Simulation summary

crystal  symmetry  system  method  remark  result
niobium tungsten sulfide NbWS4  P-6m2  -  LDA (VWN)  doubtful  average DOS within approximately ±0.4 eV of the Fermi level 0.361 states/eV per atom
intermetallic NiAgCu2Al2  P4mm  (1,1) superlattice  AM05  -  average DOS within approximately ±0.4 eV of the Fermi level 0.323 states/eV per atom
platinum nickel palladium silicide Pt2NiPdSi2  P-4m2  (2,2) superlattice  GGA-PBEsol  -  average DOS within approximately ±0.4 eV of the Fermi level 0.424 states/eV per atom
NiFeSeTe  P3m1  (1,1) superlattice  RPBE  -  average DOS within approximately ±0.4 eV of the Fermi level 1.095 states/eV per atom; spin polarization near the Fermi level -42.04 %; maximum atom-resolved spin moment 2.405 μ_B
TaTiRu2Rh2Co2  Pmmm  1 + 1 superlattice  GGA-PBEsol  -  average DOS within approximately ±0.4 eV of the Fermi level 1.046 states/eV per atom
Nb2CN  Pmm2  -  r2SCAN+SOC  -  average DOS within approximately ±0.4 eV of the Fermi level 0.506 states/eV per atom
strontium platinum arsenide SrPtAs  P63/mmc  -  DFT-LDA  -  average DOS within approximately ±0.4 eV of the Fermi level 0.542 states/eV per atom
Ta  Im-3m  -  PBE+SOC  -  average DOS within approximately ±0.4 eV of the Fermi level 1.379 states/eV per atom
Ni2PdCoGe2Si2  Pmm2  (1,1) superlattice  r²SCAN  -  average DOS within approximately ±0.4 eV of the Fermi level 0.229 states/eV per atom
BaTaO3  Pm-3m  -  GGA-PBE  doubtful  average DOS within approximately ±0.4 eV of the Fermi level 0.227 states/eV per atom
Mg2CdAs2  P-4m2  -  GGA-PBEsol  -  average DOS within approximately ±0.4 eV of the Fermi level 0.159 states/eV per atom
ScNbRuFe  P4mm  -  GGA-PBEsol  -  average DOS within approximately ±0.4 eV of the Fermi level 0.508 states/eV per atom; spin polarization near the Fermi level 14.21 %